Formula & Space group & Functional & Maximum polar-mode LO frequency ωLO [cm⁻¹] \\
\hline
Sr2CuF6 & Cmce & r2SCAN and HSE06 & 558 \\